Computed values

DFT (r2SCAN) gives Mg on Si's site next to Sn on Si's site in α-quartz SiO2 (P3221) (charge -2, atom: Sn with 4 O at 1.87 to 1.96 Å, part of the defect) a ground-state q$_{Bader}$(Sn) of 2.43 e.
ωB97M-V//ωB97X-D3(BJ) gives the gas-phase unimolecular decomposition of the GeH$_2$(OH$_2$) cation to GeH(OH$_2$) + H⁺ (remark: not checked against measurements) a D(0 K) of 8.71 eV.
DFT (LDA) gives an NbOI2-type monolayer of NbOCl2 (at +1% biaxial strain, in a form with no polar shift, on the polar form's lattice) (remark: not checked against measurements) an energy relative to the polar phase of 23.98 meV per 8-atom cell.
ωB97X-D3(BJ) gives gaseous Bi(NH2)⁺ (doublet, cation of: amidobismuth) a Bi–N interatomic distance of 2.008 Å.
HSE06-D3(BJ)//r²SCAN+rVV10 predicts that the reaction O-H* + Hf(NMe2)4 → O-Hf(NMe2)3* + HNMe2 (Hf(NMe2)4 = tetrakis(dimethylamido)hafnium) at a full inhibitor layer of (dimethylamino)trimethylsilane (bound by SiMe3(NMe2) + H* → SiC3H9* + C2H7N; 2.7 per nm²), less one molecule per cell, on amorphous Al$_2$O$_3$ with 7.2 OH per 100 Å² of surface (1.11 nm² of surface per supercell) (remark: not checked against measurements; one patch of a glass that a learned potential made; the slab has a lower form) has an apparent activation energy relative to the separated reactants of -0.77 eV, a ΔE‡ (from the adsorbed state) of 0.37 eV, a reaction energy from the separated reactants to the adsorbed products of -1.45 eV and an energy of the separated products relative to the separated reactants of -1.54 eV.
LAK on r²SCAN geometries gives an H atom (neighbours Ga at 1.71 Å (which has 3 O), Zn at 1.85 Å (4 O), In at 2.23 Å (5 O); nearest O at 2.51 and 2.59 Å) at an O vacancy holding two H (charge +2; as one H on metal and a hydroxyl; the missing O was bonded to 1 In, 1 Ga and 1 Zn; nearest metals Ga at 1.8 Å, Zn at 2.1 Å, In at 2.1 Å, Ga at 3.0 Å and Zn at 3.6 Å) in In-Ga-Zn oxide (amorphous, 2:1:1 metal atomic ratio) (remark: such values missed their lab check, which had only other elements; a learned potential made the glass; includes a lasting rearrangement of the glass; the sign means little, as η is near 1) a ²H NMR quadrupolar coupling parameter C_Q of 0.040 MHz and an asymmetry η$_Q$ of the quadrupole coupling tensor of 0.94.
RPBE on r²SCAN+rVV10 geometries gives one Hf atom on suspended single-layer 1H-MoS$_2$ with a vacancy cluster of one Mo plus its six nearest-neighbour S atoms (remark: the same calculation in r2SCAN+rVV10 missed its lab check; may not be converged; the empty opening is metastable) an energy at the penetration transition state, referenced to the free atom of -7.80 eV and a ΔE$_{TS}$ for passing through the sheet (ref. adatom on pristine sheet) of -5.86 eV.
rev-vdW-DF2 gives Ir(hfac)(CO) adsorbed on Ir(211) (hfac: hexafluoroacetylacetonate) (remark: this method missed its lab check) an energy of formation from Ir(s), CH$_4$(g), H$_2$O(g), HF(g) and H$_2$(g) of 8.90 eV.
r²SCAN-D4//ωB97X-D3(BJ) predicts that the gas-phase dissociative electron attachment e⁻ + ZnH(SMe) → Zn(SMe) + H⁻ (remark: not checked against measurements) has a thermochemical threshold E$_{th}$(0 K) of 2.56 eV.
transition-state theory on optB88-vdW//r²SCAN+rVV10 predicts that MoOF4 adsorbed on a full inhibitor layer of butanethiol (bound by BuSH → C4H9* + S* + ½ H2; 2.7 per nm²) on clean (110) facet of W (1.48 nm² of surface per supercell) (remark: not checked against measurements; the inhibitors move aside, over an unknown barrier; with estimated vibrations) has an Arrhenius activation energy for molecular desorption (400 °C) of 2.56 eV, a log10 of the first-order rate constant for molecular desorption in s⁻¹ at 250 °C of -6.2, a log10 of the first-order rate constant for molecular desorption in s⁻¹ at 400 °C of -0.7 and a log10 of the first-order rate constant for molecular desorption in s⁻¹ at 550 °C of 2.8.
transition-state theory on r²SCAN+rVV10 predicts that H2O adsorbed on a full inhibitor layer of hexanethiol (bound by HexSH + OH* → C6H13S* + H2O; 4.2 per nm²) on amorphous HfO$_2$ with 6.7 OH per 100 Å² of surface (1.19 nm² supercell, gas pressure 10 Pa) (remark: this method missed its lab check on layers' densities and losses; one patch of a glass that a learned potential made) has a log₁₀ of the equilibrium fractional surface coverage of the undissociated molecule at 250 °C, reactions excluded of -5.1.
r²SCAN molecular dynamics gives one impact of a neutral 5 eV H atom on Cu(111) without adsorbates (normal impact, aim point at in-plane distances of 0.71 and 1.90 Å from two outermost-layer Cu atoms, sample at 0 K, depths referenced to the topmost host atom, negative outward) (remark: one trajectory, not a mean; leaves out the loss to the electrons, which may be larger) a projectile depth d(t = 9.8 fs) of -0.35 Å, a projectile depth d(t = 11.7 fs) of -0.32 Å, a projectile depth d(t = 13.5 fs) of -0.39 Å, a projectile depth d(t = 15.9 fs) of -0.66 Å, a projectile depth d(t = 17.9 fs) of -1.25 Å and a projectile depth d(t = 19.6 fs) of -1.84 Å.
HSE06 (partly with r²SCAN force constants) + T-matrix and Boltzmann transport predicts that a Sc-on-Si substitution in β-silicon nitride (q = -1, n$_{def}$ = 1 × 10²⁰ cm⁻³, no scattering by free carriers) (remark: the same calculation in r2SCAN missed its lab check on dopants that give free carriers; this method makes the pure crystal's conductivity far too high) has an average defect scattering rate of 2 THz phonons from mass contrast alone of 0.049 ns⁻¹, an average defect scattering rate of 3 THz phonons from mass contrast alone of 0.35 ns⁻¹, an average defect scattering rate of 4 THz phonons from mass contrast alone of 0.96 ns⁻¹, an average defect scattering rate of 6 THz phonons from mass contrast alone of 8.5 ns⁻¹, an average defect scattering rate of 8 THz phonons from mass contrast alone of 21 ns⁻¹ and an average defect scattering rate of 12 THz phonons from mass contrast alone of 18 ns⁻¹.
ωB97M-V//ωB97X-D3(BJ) predicts that the homogeneous gas-phase silylation step MoO$_2$Br$_2$ + SiH$_2$Cl$_2$ → MoO$_2$(SiHCl$_2$)Br + HBr (remark: not checked against measurements; a species has a lower, rearranged form) has an enthalpy of reaction at 298 K of 114.9 kJ/mol, a reaction free energy ΔG at 100 °C and 1 bar of 119.0 kJ/mol, a reaction free energy ΔG at 200 °C and 1 bar of 121.0 kJ/mol, a reaction free energy ΔG at 300 °C and 1 bar of 122.9 kJ/mol and a reaction free energy ΔG at 400 °C and 1 bar of 124.9 kJ/mol.
ωB97X-D3(BJ) predicts that gaseous TiF(OH)2 (name: fluorodihydroxotitanium) has a Ti–F interatomic distance of 1.798 Å, a r(Ti-O) (center to ligand) of 1.796 Å, a smallest ∠(F–Ti–O) of 119 °, a largest fluorine–titanium–oxygen bond angle of 120 ° and an O–Ti–O valence angle of 121 °.
ωB97M-V//ωB97X-D3(BJ) predicts that the gas-phase dissociation ZnEt(OH)⁺ → ZnEt⁺ + OH (remark: not checked against measurements) has a D(0 K) of 1.95 eV.
PBE0-D3(BJ) predicts that the gas-phase reaction Si(NMe2)3(OMe) → SiH(NMe2)3 + HCHO (remark: not checked against measurements) has a ΔH‡_298K for a single step of 299.8 kJ/mol and an activation entropy ΔS‡ at T = 298 K and p = 1 bar for a single step of -19 J/(mol K).
ωB97M-V//PBE0-D3(BJ) predicts that the gas-phase reaction [IrCl(CO)2]2 → 2 IrCl(CO)2 (remark: not checked against measurements) has a dissociation enthalpy at 298 K of 236.0 kJ/mol, a reaction free energy at 298 K and 1 bar of 176 kJ/mol, a reaction free energy at 500 K and 1 bar of 133 kJ/mol and a reaction free energy at 700 K and 1 bar of 91 kJ/mol.
DFT (PBEsol) gives the Mo vacancy on Al/Mo-terminated A15 Mo3Al(211) (ideal cut, lowest-energy termination) (remark: the same calculation in r2SCAN missed its lab check on pure metals' adatoms; a lower path may exist; this ideal face wouldn't be stable in equilibrium) an activation energy for migration along [01$\bar{1}$] of 3.41 eV and an activation energy for diffusion along [01$\bar{1}$] (formation + migration), stoichiometric crystal at 300 °C of 3.72 eV.
TASK on r²SCAN geometries gives 4H-SiC:Ge (P63mc, [Ge] = 1.0×10²¹ cm⁻³, 2.08% of Si sites) (periodically repeated neutral dopants, h site coordinated by 4 C, r2SCAN lattice constants of the pristine host, site symmetry 3m, no SOC) (remark: not checked against measurements; another form is close in energy, and other methods may prefer it) a ΔE$_{VBM}$ (doped minus undoped, host cores aligned) of 0.006 eV, a Bloch character retained by the valence band edge of 99 %, a germanium character of the valence band edge of 0.7 %, a doping-induced conduction band edge shift (aligned at the host cores) of 0.018 eV, an unfolded spectral weight of the conduction band minimum of 99 % and a Ge share of the CB edge of 1.4 %.
r²SCAN on HSE06 geometries predicts that Sn on Si's site in Si2N2O (Cmc21) (charge -1, spin 1/2, about C1 symmetry, nucleus: Si with 1 O at 1.62 Å and 3 N at 1.72 to 1.75 Å, 3.02 Å from the atom with the most spin) (remark: this charge is never the stable one) has a Voronoi atomic spin population ρ of 0.003 electrons.
rev-vdW-DF2 gives the Mo(C$_6$H$_6$) adsorbate on the Si termination of hexagonal MoSi$_2$(10$\bar{1}$1) (remark: this method missed its lab check) a ΔE$_f$ (vs. Mo(s), CH$_4$(g), H$_2$(g)) of 4.99 eV.
LAK on r²SCAN geometries gives an O atom (bonded to 3 In and 1 Zn; 2.60 Å from the defect) at an O vacancy holding one H (charge -1; as H on metal; the missing O was bonded to 3 In and 1 Ga; nearest metals Ga at 1.6 Å, In at 2.2 Å, In at 2.4 Å, In at 2.5 Å and Ga at 3.4 Å) in amorphous In-Ga-Zn oxide (In:Ga:Zn = 2:1:2) (remark: such values missed their lab check; a learned potential made the glass; the structure isn't a minimum in HSE06; it may ionize in a larger cell; metals trap two of the electrons, and in HSE06 such forms are almost never as stable as charge +1) a C_Q(¹⁷O) of -1.47 MHz.
DFT (r2SCAN) predicts that an In atom (bonded to 6 O; 3.66 Å from the defect) at interstitial H (charge -1; as H on metal; nearest metals In at 1.8 Å, In at 2.0 Å, Ga at 3.3 Å, Ga at 3.4 Å and Ga at 3.5 Å) in In-Ga-O in the amorphous phase (In:Ga at. ratio 3:1) (remark: not checked against measurements; a learned potential made the glass; usually not the lowest form at this charge; includes a lasting rearrangement of the glass; without the cell's charged background, about 0.2 eV higher per unit of positive charge; with the core hole its sign may differ) has an initial-state ΔBE(In 1s) vs. the In mean in the defect-free film of -0.36 eV and an initial-state contribution to the In 1s binding energy shift, referenced to the same atom with no defect present of -0.42 eV.
scalar-relativistic CCSD(T) predicts that an isolated system of one neutral potassium atom and one neutral niobium atom (lowest-energy state found, with respect to the isolated atoms) (remark: not checked against measurements; less sure, as one determinant describes the pair poorly) has a V(r = 2 Å) of 2.361 eV, a V(r = 2.2 Å) of 1.033 eV, a V(r = 2.4 Å) of 0.275 eV and a V(r = 2.6 Å) of -0.332 eV.
PBE0-D3(BJ)//ωB97X-D3(BJ) gives the gas-phase dissociative electron attachment e⁻ + SnH2(OMe2) → SnH(OMe2) + H⁻ (remark: not checked against measurements) a thermochemical threshold E$_{th}$(0 K) of 2.06 eV.
DFT (r2SCAN) gives Pca2₁ Hf$_{0.5}$Zr$_{0.5}$O$_2$ with 6.25% Y on cation sites, compensated by vacancies on 1.56% of O sites (film orientation (001), biaxial strain +2%, one Hf$_{15}$Zr$_{15}$Y$_2$O$_{63}$ SQS, switching path: uniform, via Pbcm, oxygen through the cation planes) (remark: not checked against measurements) a polarization switching barrier of 169.8 meV per formula unit, a ΔE(reversed − initial), same dopant site occupancy of 4.7 meV per formula unit and a c-axis spontaneous polarization, half the polarization change on switching of 71.1 μC/cm2.
PBE0-D3(BJ) predicts that the gas-phase reaction Ni(EtCp)2 + H2O → Ni(EtCp)(OH) + EtCpH (remark: not checked against measurements; the saddle lies below the separated products; the barrier from the reactants' complex may be much higher) has an enthalpy of activation at 298 K (one step, relative to separated reactants) of 84.7 kJ/mol and an entropy of activation at 298 K and 1 bar (elementary step, from separated reactants) of -153 J/(mol K).
DFT (r2SCAN) gives Hf$_{0.5}$Zr$_{0.5}$O$_2$:Si (6.25 cat%) in the monoclinic P21/c phase (-3% biaxial strain relative to the polar phase's (001) plane, lowest-energy orientation for this phase, one Hf$_{15}$Zr$_{15}$Si$_2$O$_{64}$ SQS cell) (remark: not checked against measurements; the monoclinic phase is strongly distorted) a shortest pseudocubic lattice parameter of 4.883 Å, an intermediate axis length of the pseudocubic unit cell of 5.160 Å and a largest of the three pseudocubic cell lengths of 5.459 Å.
ωB97M-V//ωB97X-D3(BJ) gives the gas-phase dissociation Zn(OSiMe3)⁺ (rearranged) → Zn + OSiMe3⁺ (rearranged) (remark: not checked against measurements) a D(0 K) of 1.88 eV.
scalar-relativistic r²SCAN gives an isolated system of one neutral aluminum atom and one neutral chlorine atom (lowest electronic state found, unrestricted calculation) a net number of unpaired electrons at 0.125 Å of 0.00, a net number of unpaired electrons at 0.15 Å of 0.00, a net number of unpaired electrons at 0.2 Å of 0.00, a net number of unpaired electrons at 0.25 Å of 0.00, a net number of unpaired electrons at 0.3 Å of 2 and a net number of unpaired electrons at 0.35 Å of 2.
LDA on r²SCAN geometries predicts that slip by [010] on (-201) in Ga2O3 (C2/m) (between atomic planes 1.07 Å apart, axes b < c < a) (remark: not checked against measurements) has an unstable stacking-fault energy, also relaxed sideways of 678 mJ/m².